Compound & Symmetry & Case & Theory & Remark & Result \\
\hline
MoReS3Te & Pmn21 & sheet, 1 layer & r2SCAN+D3(BJ)-ATM & doubtful & WF 4.69 eV \\
Sc$_5$Al$_3$ & C2/m & Zn$_\text{Al}$ (next to 12 Sc), substitution level 1/12 & PET-OMat-S (machine-learned potential) & - & substitution energy E$_{sub}$ 0.50 eV \\
Ba4Si5Ge3 & R3 & - & r2SCAN meta-GGA & - & V/N 26.3 Å³/atom \\
ordered Mg$_{0.5}$Cd$_{0.5}$GeP$_2$ & I-4 & Si$_\text{P}$, substitution level 1/16 & RS-DDH & - & calculated maximum gap around the Fermi energy 0.938 eV; calculated energy separation between the highest filled and lowest empty states 0.700 eV; M$_{tot}$ per cell 1 μ_B; maximum local spin moment 0.201 μ_B \\
HgZn$_2$Te$_3$ & Imm2 & - & MACE-MPA-0 (machine-learned potential) & - & Voigt–Reuss–Hill shear modulus 17.27 GPa; modulus of elasticity (Hill average) 45.36 GPa; isotropic Poisson ratio (VRH) 0.313; longitudinal sound speed in the polycrystalline material 3.209 km/s; polycrystalline transverse sound velocity 1.674 km/s; Debye temperature from elastic constants 175.5 K \\
Pt$_4$Ag & C2/m & - & r2SCAN meta-GGA & - & V/N 15.6 Å³/atom \\
Ti6CN3 & P21/m & (100) surface, 8.0 Å film & SCAN+rVV10 & doubtful: it includes the strain energy of another functional's geometry & surface energy per unit area 2.83 J m⁻² \\
ordered In$_{0.875}$Ga$_{0.125}$P$_{0.875}$As$_{0.125}$ & Pm & neutral Vac$_\text{In}$ (site 6 of 7), 32-atom host supercell, chemical potentials taken from the elemental phases & PET-OMat-S (machine-learned potential) & - & energy of formation 3.84 eV \\
Hf$_3$RhCu$_2$Al$_3$ & P31m & Ga$_\text{Al}$, substitution level 1/9 & DFT-LDA & - & density of states N(E) averaged over approximately E$_F$ ± 0.4 eV 0.669 states/eV per atom \\
CaAuIn & Pnma & - & HSE06 hybrid DFT & - & density of states N(E) averaged over approximately E$_F$ ± 0.4 eV 0.352 states/eV per atom \\
ScHfP$_2$ & I4$_1$/amd & - & GGA-PBEsol & - & bulk modulus 130 GPa \\
NbCoB$_2$ (010) surface & Pnma & 4.7 Å thin film & HSE06 hybrid DFT & doubtful: it includes the strain energy of another functional's geometry & surface energy per unit area 3.52 J m⁻² \\
Co$_2$Ni$_8$Zn (100) surface & C2/m & 18.2 Å thin film & N12 & - & WF 4.15 eV \\
Cu$_2$GeSeTe$_2$ & Cm & Mg$_\text{Cu}$, substitution level 1/12 & HSE06 hybrid DFT & - & calculated maximum gap around the Fermi energy 0.217 eV; calculated energy separation between the highest filled and lowest empty states 0.000 eV \\
ordered Ge$_{0.75}$Si$_{0.25}$ & P2$_1$/m & - & r2SCAN meta-GGA & - & calculated minimum direct band gap 0.273 eV \\
ordered Sc$_{0.25}$In$_{0.25}$Ga$_{0.5}$N (010) surface & C2/m & 4.7 Å thin film & HSE03 & - & calculated E$_g$ 0.00 eV \\
La$_2$AgP$_2$O (110) surface & C2/m & 8.0 Å thin film & r2SCAN meta-GGA & - & conduction band minimum below the vacuum level 2.34 eV \\
CaPuO$_4$ (11-20) surface & R-3m & 3.8 Å thin film & PBEsol+U & - & maximum local spin moment 2.129 μ_B \\
Rb$_2$NaMnO$_4$ & P2$_1$/m & Re$_\text{Mn}$, substitution level 1/4 & r2SCAN+rVV10 & - & M$_{tot}$ per cell 6 μ_B; maximum local spin moment 1.549 μ_B \\
YInSe$_2$ & R3m & - & MACE-MPA-0 (machine-learned potential) & - & C$_{44}$ 11.20 GPa; isotropic Poisson ratio (VRH) 0.269; longitudinal sound speed in the polycrystalline material 3.184 km/s; polycrystalline transverse sound velocity 1.790 km/s; Debye temperature from elastic constants 191.4 K \\
CrSb$_3$S$_8$ & R-3m & two-dimensional (2D) nanosheet, thickness of 2 layers & rVV10 & - & net spin moment 0.12 Bohr magnetons per atom \\
ordered Hf$_{2.5}$Zr$_{0.5}$CP & Amm2 & - & HSE06 hybrid DFT & doubtful: it includes the strain energy of another functional's geometry & enthalpy of formation -1.15 eV atom⁻¹ \\
Mn2GeSe4 & I-42m & (101) surface, 10.1 Å film & r2SCAN meta-GGA & not the ground state & ionization energy 5.73 eV \\
SrCa2In2As4 & C2/m & - & GGA-PBEsol & - & V/N 28.4 Å³/atom \\
SnGeSeTe & R3m & (11-20) surface, 6.3 Å film & LAK & - & conduction band minimum below the vacuum level 4.05 eV \\
PdSnSe3 & - & Bi substituting for Se (next to 3 Pd) in a sheet, 1 in 12 & HSE06 hybrid DFT & doubtful: the average over energy may be far from the value at the Fermi level itself, and can even change the other way & density of states N(E) averaged over approximately E$_F$ ± 0.4 eV 0.229 states/eV per atom \\
BaPd$_2$Ga (10-10) surface & P6$_3$/mmc & 11.4 Å thin film & r2SCAN+SOC & - & calculated E$_g$ 0.00 eV \\
Zn$_2$PN$_3$ & Cmc2$_1$ & - & WC & - & V/N 10.5 Å³/atom \\
HfNbPt$_2$Ge$_2$ & Pmn2$_1$ & - & mBEEF & doubtful: it includes the strain energy of another functional's geometry & mixing energy relative to HfPtGe and NbPtGe in the Pnma structure 3.632 meV/atom \\
Zr$_5$C$_2$N$_3$ & I4/mmm & neutral Vac$_\text{N}$ (site 1 of 2), 50 atoms per supercell & HSE06 hybrid DFT & - & density of states N(E) averaged over approximately E$_F$ ± 0.4 eV 0.217 states/eV per atom \\
zircon-type ZrSiO$_4$ & - & Rh$_\text{Si}$, doped with 25% rhodium & PBEsol+DMFT & - & largest persistent d-electron local moment in the paramagnet 0.714 μ_B; max. d-shell μ$_{inst}$ 1.373 μ_B \\
fluorite-type CoSi$_2$ & - & Ti$_\text{Co}$, substitution level 1/8 & mBEEF & doubtful: it includes the strain energy of another functional's geometry & substitution energy E$_{sub}$ 1.53 eV \\